First-principles data

tetragonal Sr2HfZrS2O4 (I4/m, tetragonal)
functional: r2SCAN
remark: doubtful: it includes the strain energy of another functional's geometry
heat of formation: -3.02 eV per atom

trigonal Ti3ReS7Te (P3m1, trigonal)
functional: r2SCAN+rVV10
remark: doubtful: it includes the strain energy of another functional's geometry
heat of formation: -1.08 eV per atom

rhombohedral SrAl2SnO6 (R32, rhombohedral)
functional: r2SCAN
heat of formation: -2.72 eV per atom

antiperovskite Ca3SnO
functional: PBEsol
heat of formation: -1.71 eV per atom